Simulation summary

| crystal | space group | case | theory | result |
|---|---|---|---|---|
| LiFe3O4 | P-1 | start: HSE06 | DFT (HSE06) | bandgap of the HSE06 calculation used as input to G0W0 0.99 eV |
| LiBe2BO4 | Pmn2_1 | - | HSE06 | theoretical bandgap 9.72 eV |
| KCuMn2S3 | Fmmm | - | PBE | mean atomic volume 22.1 Å³/atom |
| LiCu2TaSe4 | P-42m | - | vdW-DF-cx | ρ 5.41 g/cm^3 |
| Cs2NiO4 | P-3m1 | - | a learned potential, which relaxed it where DFT didn't | average atomic volume at the MLIP-relaxed geometry 21.05 Å³/atom; formation energy after relaxation with a machine-learned potential only -0.880 eV atom⁻¹; MLIP hull distance at the MLIP-optimized geometry 296 meV per atom |
| Zr2Nb2MoB4 | Immm | ISPIN = 1 | r²SCAN | enthalpy of formation -0.69 eV atom⁻¹ |
| CdMnCl4 | Fdd2 | - | r2SCAN+U+rVV10 | maximum local magnetic moment 4.49 μB; magnetization 0.00 T; energy of the lowest non-ferromagnetic order relative to the ferromagnetic state -15 meV per magnetic atom |
| Ti3W2C3N2 | I4/mmm | - | r²SCAN | magnetization M 0.00 μB per atom |